Calculated properties

Calculations on an O atom (bonded to 1 In, 1 Ga and 1 Zn; to 2 In, 1 Ga and 1 Zn without the defect; 2.99 Å from the defect) at interstitial H (charge -1; as a hydroxyl; nearest metals Ga at 2.3 Å, Ga at 2.5 Å, Zn at 2.8 Å, In at 2.9 Å and In at 3.0 Å) in InGaZnO₄ (amorphous) with LAK on r²SCAN geometries (remark: such values missed their lab check; a learned potential made the glass; it may ionize in a larger cell; metals trap two of the electrons, and in HSE06 such forms are almost never as stable as charge +1; includes a lasting rearrangement of the glass) yield a ¹⁷O quadrupole coupling constant (C_Q) of 4.45 MHz. With r2SCAN meta-GGA, we obtain for an O atom (bonded to 1 In and 2 Ga at 1.86 to 2.24 Å) in amorphous InGaZnO_x (In/Ga/Zn molar ratio 1/2/1) (defect-free, quenched sample 2) (remark: such values missed their lab check; a learned potential made the glass) a ¹⁷O quadrupole coupling constant (C_Q) of 4.66 MHz and an EFG asymmetry parameter η of 0.53. Calculations on an O atom (bonded to 1 In and 2 Ga at 1.86 to 2.08 Å) in indium gallium oxide (amorphous, 1 In per 5 Ga) (defect-free, quenched sample 1) with r2SCAN meta-GGA (remark: such values missed their lab check; a learned potential made the glass) yield a ¹⁷O quadrupole coupling constant (C_Q) of 4.76 MHz and an EFG asymmetry parameter η of 0.25. Calculations on an O atom (bonded to 2 Ga and 1 Zn; 2.95 Å from the defect) at an O vacancy holding two H (charge 0; as two H on metals; the missing O was bonded to 2 Ga and 1 Zn; nearest metals Ga at 1.9 Å, Ga at 2.0 Å, Zn at 2.2 Å, Ga at 3.1 Å and Ga at 3.2 Å) in amorphous In-Ga-Zn oxide (In:Ga:Zn = 1:3:2) with HSE06 on r²SCAN geometries (remark: such values missed their lab check; a learned potential made the glass) yield a ¹⁷O quadrupole coupling constant (C_Q) of 5.10 MHz. Calculations on an O atom (bonded to 2 In, 1 Ga and 1 Zn; 2.77 Å from the defect) at an O vacancy holding two H (charge +2; as one H on metal and a hydroxyl; the missing O was bonded to 3 In; nearest metals In at 2.0 Å, In at 2.2 Å, In at 2.2 Å, Ga at 3.0 Å and Zn at 3.1 Å) in amorphous In-Ga-Zn oxide (In:Ga:Zn = 4:2:3) with HSE06 on r²SCAN geometries (remark: such values missed their lab check; a learned potential made the glass) yield a ¹⁷O quadrupole coupling constant (C_Q) of -2.70 MHz. Calculations on an O atom (bonded to 4 In; 3.56 Å from the defect) at an O vacancy (charge +2; the missing O was bonded to 3 In; nearest metals In at 2.5 Å, In at 2.7 Å, In at 2.8 Å, In at 2.9 Å and In at 3.6 Å) in In₂O₃ (amorphous) with r2SCAN meta-GGA (remark: such values missed their lab check; a learned potential made the glass) yield a ¹⁷O quadrupole coupling constant (C_Q) of 2.65 MHz and an EFG asymmetry parameter η of 0.70. With r2SCAN meta-GGA, we obtain for an O atom (bonded to 1 In and 2 Ga at 1.86 to 2.15 Å) in indium gallium oxide (amorphous, 2 In per 1 Ga) (defect-free, quenched sample 1) (remark: such values missed their lab check; a learned potential made the glass) a ¹⁷O quadrupole coupling constant (C_Q) of 5.52 MHz and an EFG asymmetry parameter η of 0.21. Calculations on an O atom (bonded to 3 In; 3.99 Å from the defect) at an O vacancy holding one H (charge +1; as H on metal; the missing O was bonded to 3 In and 1 Ga; nearest metals Ga at 1.9 Å, In at 2.2 Å, In at 2.4 Å, In at 2.5 Å and Ga at 3.4 Å) in amorphous InGaZnO_x (In/Ga/Zn molar ratio 2/1/2) with r2SCAN meta-GGA (remark: such values missed their lab check; a learned potential made the glass) yield a ¹⁷O quadrupole coupling constant (C_Q) of 6.46 MHz and an EFG asymmetry parameter η of 0.06.